Computed values

amorphous HfO₂ with 6.7 OH/nm², reaction O-H* + GaMe3 → O-GaMe2* + CH4 (GaMe3 = trimethylgallium) at a full inhibitor layer of butanethiol (bound by BuSH + OH* → C4H9S* + H2O; 3.3 per nm²), 1.19 nm² supercell; r2SCAN+rVV10 (remark: not checked against measurements; one patch of a glass that a learned potential made); TS energy relative to separated reactants 0.10 eV; reaction barrier from the adsorbed state 1.07 eV; ΔE_TS = E_TS(with inhibitor) − E_TS(without inhibitor), best site on each surface 0.75 eV; final-state energy with products adsorbed, relative to reactants at infinite separation -1.09 eV; net reaction energy with reactants and products at infinite separation -0.86 eV
wz-CoO(0001) with 5.7 bridging OH nm⁻², as a model of the native oxide on cobalt, reaction C2H5O* → C2H4 + OH* at a full inhibitor layer of ethanol (bound by EtOH + OH* → C2H5O* + H2O; 5.7 per nm²), 1.40 nm² supercell; HSE06-D3(BJ)//r2SCAN+rVV10 (remark: r2SCAN+rVV10 missed its lab check on layers' densities and losses; the initial surface has a lower form; the reference surface relaxed to a lower form); activation energy E_a 1.93 eV; reaction energy excluding product desorption 0.53 eV; energy change of reaction, with the gaseous product released from the surface 1.14 eV
W(110) + (2×1)-O(3-fold hollow) at θ = 1/2, bis(ethylcyclopentadienyl)ruthenium adsorbed on a full inhibitor layer of aniline (bound by aniline → C6H6N* + ½ H2; 3.5 per nm²), less one molecule per cell,, 1.70 nm² supercell; transition-state theory on rev-vdW-DF2//r2SCAN+rVV10 (remark: not checked against measurements; with estimated vibrations); Arrhenius activation energy for molecular desorption (250 °C) 0.87 eV; log10 of the rate constant for non-dissociative desorption in s⁻¹ at 150 °C 7.9; log10 of the rate constant for non-dissociative desorption in s⁻¹ at 250 °C 9.9; log10 of the rate constant for non-dissociative desorption in s⁻¹ at 350 °C 11.2
bare copper(111), reaction HfCl4 → HfCl3* + Cl* at a full inhibitor layer of butylamine (bound by BuNH2 → C4H10N* + ½ H2; 6.1 per nm²), 1.48 nm² supercell; rev-vdW-DF2//r2SCAN+rVV10 (remark: not checked against measurements; an inhibitor lifts off the surface, over an unknown barrier; from a constrained structure, not a true saddle; includes a rearrangement of the surface; the inhibitors move aside, over an unknown barrier; the top may be a constrained point on the way into the layer); TS energy relative to separated reactants 0.69 eV; ΔE_TS = E_TS(with inhibitor) − E_TS(without inhibitor), best site on each surface 1.33 eV